DFT results

formula & case & theory & remark & quadrupole coupling C_Q of ¹¹⁵In [MHz] \\
\hline
amorphous InGaZnO4 of low density (5.53 g/cm³) & In atom (bonded to 6 O; 3.54 Å from the defect) at an O vacancy holding one H (charge +1; as H on metal; the missing O was bonded to 3 In and 1 Ga; nearest metals Ga at 1.9 Å, In at 2.2 Å, In at 2.4 Å, In at 2.6 Å and Zn at 3.3 Å) & LAK on r2SCAN geometries & such values missed their lab check, which had only other elements; a learned potential made the glass; includes a lasting rearrangement of the glass; the sign means little, as η is near 1 & -198 \\